Formula, Space group, System, Method, Result
Ga2AlAs2Sb, P3m1, "Te substituting for As (next to 3 Al and 1 Ga), 1 in 8", revTPSS, theoretical HOMO-LUMO gap 0.000 eV
m-zirconium oxide, -, "(001) facet, 5.2 Å thick", PBE, VBM depth below vacuum 6.8 eV